{"formula": "CuPt2Li6", "sg": "#166", "xc": "DFT-r2SCAN", "number of electrons in occupied 5d states per Pt atom": 9.4, "normalized first moment of the occupied Pt 5d projected density of states about E_F [eV]": -2.99, "number of electrons in occupied 3d states per Cu atom": 9.8, "normalized first moment of the occupied Cu 3d projected density of states about E_F [eV]": -2.79}